Compound; Space group; Case; Method; Remark; CTL (+1/0) from the valence band edge at +1% strain, [100] uniaxial loading, most favourable orientation [eV]
hafnium(IV) silicate; I4_1/amd; nitrogen on the oxygen site next to a silicon-on-hafnium antisite, in its lowest form at each charge; HSE; "the supercell may bias an open shell's anisotropy; a charge isn't stable at this strain; not checked against measurements"; 2.528